Calculated properties

| Formula | Space group | System | Theory | WF [eV] |
|---|---|---|---|---|
| InS2Te | R-3m | (10-10) facet, 10.9-Å-thick slab | BLYP | 4.8 |
| CuF6Zr | C2/m | (100) facet, 8.6-Å-thick slab | GGA-PBEsol | 7.8 |